At the r²SCAN level, tetragonal Ru-Pt-Al compound RuPtAl2 (P4/mmm) (remark: with spin-orbit coupling) shows an energy relative to competing phases of 32 meV/atom.
According to HSE06, orthorhombic lead zirconium oxide Pb2ZrO6 (Cmmm) (remark: with spin-orbit coupling) has an energy relative to competing phases of 31 meV/atom.
According to r²SCAN, Al2S3 (Imm2) has an energy relative to competing phases of 6 meV/atom.
At the HSE06 level, Ag2AuIrS4 (Pbam) shows an energy relative to competing phases of 31 meV/atom.
According to r²SCAN, monoclinic SrLa7Ni4Se8S8 (Cm) has an energy relative to competing phases of 26 meV/atom and a total density of states (TDOS) at E_F of 0.11 per eV per atom.
According to r2SCAN+rVV10, Ba8PtHf7O24 (P-3m1) (remark: with spin-orbit coupling) has an energy relative to competing phases of 31 meV/atom.
According to r²SCAN, trigonal potassium sodium fluoride K2Na5F (P-3m1) has an energy relative to competing phases of 52 meV/atom and a total density of states (TDOS) at E_F of 0.40 per eV per atom.
According to r²SCAN, ErMgHg2 (Fm-3m) has an energy relative to competing phases of -96 meV/atom and a total density of states (TDOS) at E_F of 0.30 per eV per atom.
At the r2SCAN+rVV10 level, tetragonal platinum zirconium selenide Pt2ZrSe4 (I4_1/a) (remark: with spin-orbit coupling) shows an energy relative to competing phases of 100 meV/atom.
At the r²SCAN level, K3Na3MgMn12Ga4As12Te4 (P-3m1) shows an energy relative to competing phases of 103 meV/atom and a total density of states (TDOS) at E_F of 0.05 per eV per atom.
According to r2SCAN+rVV10, monoclinic BaTeF6 (P2_1) has an energy relative to competing phases of 18 meV/atom.
According to r²SCAN, tetragonal Hf2ZnGe2As2 (P-4m2) (remark: with spin-orbit coupling) has an energy relative to competing phases of 41 meV/atom.